Calculated properties

[ωB97M-V/C-PCM//B3LYP-D4] the aqueous cleavage of the Si-N bond of Si(NHSiH3)(NH2)2-NHSiH3 (a cluster model of silicon nitride) by OH⁻, 3 further explicit waters, etchant at 1 mol/L, associative path (remark: this method missed its lab check; in ωB97M-V/SMD it lies below a neighboring minimum, so is no barrier from that side): Gibbs energy of the third transition state relative to the separated reactants (Si-N breaks, 25 °C) = 54.3 kJ/mol
[a collision-limit estimate on ωB97M-V//PBE0-D3(BJ)] gas-phase reaction In(iPr)3 → In(iPr)2 + iPr (remark: not checked against measurements): log10 of an upper bound on the high-pressure rate constant in s⁻¹ (200 °C) = -4.7, log10 of an upper bound on the high-pressure rate constant in s⁻¹ (300 °C) = -0.5, log10 of an upper bound on the high-pressure rate constant in s⁻¹ (400 °C) = 2.5
[B2GP-PLYP-D3(BJ)//ωB97X-D3(BJ)] the gas-phase dissociative electron attachment e⁻ + HfOCl → HfO⁻ + Cl (remark: not checked against measurements): thermochemical threshold energy at 0 K = 3.80 eV
[transition-state theory on rev-vdW-DF2//r²SCAN+rVV10] clean TiN(100), reaction MoO2Cl2 → MoO2Cl* + Cl* at a full inhibitor layer of thiophene (bound by thiophene → C4H3S* + ½ H2; 3.9 per nm²), less one molecule per cell,, 1.78 nm² supercell, gas pressure 10 Pa (remark: not checked against measurements; its electronic state is in doubt; the inhibitors move aside, over an unknown barrier; with estimated vibrations): Arrhenius activation energy of the reaction from the adsorbed state (400 °C) = 0.83 eV, log10 of the rate constant of the reaction from the adsorbed state in s⁻¹ (400 °C) = 7.0, log10 of the reverse rate constant in s⁻¹ (400 °C) = 9.3, log10 of the forward rate per site in s⁻¹, ignoring the reverse reaction (400 °C) = 4.2
[r²SCAN+rVV10 with HSE06 band edges] 1T-HfS₂ (P3̄m1, #164), phosphorus substitutional on sulfur (remark: unreliable, as a larger cell changes the relaxation energy greatly; this method missed its lab check on levels): relaxation energy (electron capture at charge 0) = 0.50 eV, mean phonon energy (electron capture at charge 0) = 25 meV
[r²SCAN+rVV10//rev-vdW-DF2] cyclo[CH(CH₃)CH₂CH₂CH₂CH₂](ads) on Ru(0001) (remark: the same calculation in rev-vdW-DF2 missed its lab check on binding energies): harmonic free energy of adsorption at 10 Pa (200 °C) = 0.24 eV, harmonic free energy of adsorption at 10 Pa (300 °C) = 0.49 eV, harmonic free energy of adsorption at 10 Pa (400 °C) = 0.75 eV
[r²SCAN+rVV10] non-crystalline SiO₂ with 4.1 surface OH per nm², reaction O-H* + SiMe3(NC4H8) → O-SiMe3* + pyrrolidine (first ligand exchange), 1.45 nm² supercell (remark: one patch of a glass that a learned potential made; the saddle covers only part of the step): zero-point correction to the activation barrier (from an intermediate) = 0.03 eV, zero-point correction to the transition-state energy (relative to the separated reactants) = 0.04 eV
[HSE06 on r²SCAN geometries] a-In–Ga–Zn–O with cation ratio In:Ga:Zn = 1:4:1, O atom (bonded to 2 In and 2 Ga at 1.92 to 2.15 Å), defect-free quenched configuration #1 (remark: such values missed their lab check; a learned potential made the glass): quadrupole coupling C_Q of ¹⁷O = 2.44 MHz